formula, space group, system, functional, result
hexagonal NiMnGe, -, +3% uniaxial strain along [1-100], RPBE, net magnetization 1.06 μB per atom
trigonal VTiHfN3, P3m1, -, DFT-PBE, computed band gap 0.00 eV
monoclinic GaScY6N8, P2/m, +2.4% biaxial strain in the (001) plane, DFT-PBEsol, atomic volume 13.8 Å3/atom
trigonal Mg2AsCl, P3m1, -2.4% biaxial strain in the (0001) plane, DFT-PBEsol, strain perpendicular to the (0001) plane 1.287 %